Simulation summary

Compound, Symmetry, Case, Theory, Remark, Highest Γ-point phonon frequency [cm⁻¹]
SnC2O4, "C2/c, monoclinic", -, LDA, without LO-TO splitting, 1653
MoIr5, "Cmmm, orthorhombic", at 4 gigapascals, PET-OMat-S (machine-learned potential), without LO-TO splitting, 233